| formula | symmetry | case | method | remark | energy of substitution [eV] |
|---|---|---|---|---|---|
| orthorhombic Ga$_{3}$AlBAs$_{5}$ | Imm2 | $\mathrm{Pb_{Al}}$ center, 1-in-5 replacement | r2SCAN+SOC | doubtful: it includes the strain energy of another functional's geometry | 2.6 |
| CaB2C2 | I4/mcm | Y substituting for Ca, 1 in 8 | r2SCAN+rVV10 | doubtful: it includes the strain energy of another functional's geometry | -0.7 |
| tetragonal Bi$_{2}$O$_{2}$Te | I4/mmm | $\mathrm{N_{Te}}$ center, 1-in-5 replacement | GGA-PBEsol | doubtful: a missing or small moment may come from starting with too little spin, or none | 5.2 |
| tetragonal HgZnSe$_{2}$ | P-4m2 | $\mathrm{Cl_{Se}}$ center, 1-in-16 replacement | SevenNet-l3i5 (machine-learned potential) | - | -0.5 |
| PtPd3Te8 | P-3m1 | In substituting for Pd (site 2 of 2), 1 in 9 | HSE | - | 0.7 |
| triclinic SiGe | P1 | $\mathrm{Bi_{Si}}$ center (site 6 of 7), 1-in-14 replacement | mBEEF | doubtful: it includes the strain energy of another functional's geometry | 1.7 |
| Cu2Te2O5Cl2 | P-4 | S substituting for Cl, 1 in 8 | GGA-PBEsol | not the ground state | 2.0 |
| GeSi2 | Fmmm | As substituting for Ge (next to 2 Ge and 2 Si), 1 in 12 | GGA-PBEsol | - | 0.2 |
| hexagonal Y$_{10}$In$_{3}$Te$_{3}$ | P-62m | $\mathrm{S_{Te}}$ center, 1-in-6 replacement | HSE | - | -0.1 |
| tetragonal CdHg$_{2}$ZnTe$_{4}$ | P-42m | $\mathrm{Mg_{Zn}}$ center, 1-in-4 replacement | GGA-PBEsol | - | -0.8 |
| L21 TiCu$_{2}$Al | - | $\mathrm{Cr_{Ti}}$ center, 1-in-8 replacement | DFT-LDA | doubtful: it includes the strain energy of another functional's geometry | 1.9 |
| tetragonal TaP | I4$_{1}$md | $\mathrm{Sc_{Ta}}$ center, 1-in-18 replacement | GGA-PBEsol | doubtful | 0.0 |
| NaBa4B3N6 | Im-3m | P substituting for N, 1 in 12 | GGA-PBEsol | - | 1.7 |
| tetragonal SrMgIn$_{2}$Al | I-4m2 | $\mathrm{Sn_{Mg}}$ center, 1-in-5 replacement | GGA-PBEsol | - | 0.4 |
| Ag2MnF5 | C2/c | Hg substituting for Ag, 1 in 8 | GGA-PBEsol | doubtful: it relaxed to a cell whose proportions differ from the given one's by over 8% | -0.2 |
| orthorhombic MgGeN2 | Pna21 | Si substituting for N (site 2 of 2), 1 in 16 | MACE-MPA-0 (machine-learned potential) | - | 3.9 |
| Nb$_{2}$AlC MAX phase | - | $\mathrm{Mg_{Al}}$ center, 1-in-8 replacement | r²SCAN | - | 1.0 |
| L12 PtCu$_{3}$ | - | $\mathrm{Y_{Pt}}$ center, 1-in-8 replacement | HSE | - | 0.8 |
| L12 Ni$_{3}$Ge | - | $\mathrm{Cd_{Ge}}$ center, 1-in-8 replacement | r²SCAN | - | 1.9 |
| stannite-type Cu$_{2}$CdSiTe$_{4}$ | - | $\mathrm{Ir_{Cd}}$ center, 1-in-4 replacement | r²SCAN | - | 2.3 |
| triclinic Pt$_{5}$Cu$_{4}$ | P1 | $\mathrm{Au_{Cu}}$ center (site 1 of 4), 1-in-16 replacement | r2SCAN+D3(BJ)-ATM | doubtful: it includes the strain energy of another functional's geometry | 0.4 |
| triclinic RuP$_{3}$ | P-1 | $\mathrm{Te_{P}}$ center (site 4 of 6), 1-in-36 replacement | vdW-DF2 | doubtful: it includes the strain energy of another functional's geometry | 2.9 |
| triclinic SrMg$_{2}$Sn$_{4}$ | P-1 | $\mathrm{Ge_{Sn}}$ center (site 4 of 4), 1-in-16 replacement | PET-MAD-S 1.6 (machine-learned potential) | - | 0.1 |
| tetragonal MnGaGe | P4/nmm | $\mathrm{Pt_{Ge}}$ center, 1-in-8 replacement | r²SCAN | doubtful: it includes the strain energy of another functional's geometry | -1.0 |
| monoclinic SrVO$_{3}$ | P2$_{1}$/m | $\mathrm{Nb_{V}}$ center, 1-in-6 replacement | HSE | - | 0.6 |
| monoclinic SnGe$_{2}$Te$_{3}$ | Cm | $\mathrm{Ga_{Ge}}$ center (site 4 of 4), 1-in-12 replacement | HSE | doubtful: it includes the strain energy of another functional's geometry | -0.2 |
| tetragonal MgRh$_{2}$NiC | P4/mmm | $\mathrm{Ag_{Rh}}$ center, 1-in-12 replacement | DFT-LDA | doubtful: it includes the strain energy of another functional's geometry | 1.8 |
| orthorhombic Y$_{4}$AlS$_{3}$ | Cmmm | $\mathrm{In_{Al}}$ center, 1-in-4 replacement | r2SCAN+SOC | doubtful: it includes the strain energy of another functional's geometry | -0.2 |
| trigonal Rh$_{2}$NiZn$_{3}$ | P-3m1 | $\mathrm{Al_{Zn}}$ center (next to 1 Ni, 7 Rh and 6 Zn), 1-in-18 replacement | optPBE-vdW | doubtful: it includes the strain energy of another functional's geometry | -1.6 |
| hexagonal TaMnB$_{4}$ | P6/mmm | $\mathrm{Cr_{Mn}}$ center, 1-in-8 replacement | r²SCAN | doubtful: it includes the strain energy of another functional's geometry | -0.4 |
| tetragonal HfPt$_{9}$Sn$_{2}$ | P4/mmm | $\mathrm{Cu_{Pt}}$ center (site 3 of 4), 1-in-36 replacement | BEEF-vdW | doubtful: it includes the strain energy of another functional's geometry | 0.3 |
| orthorhombic Co$_{3}$NiSi$_{2}$ | Pmn2$_{1}$ | $\mathrm{Pd_{Co}}$ center (site 2 of 3), 1-in-12 replacement | r²SCAN | - | 0.2 |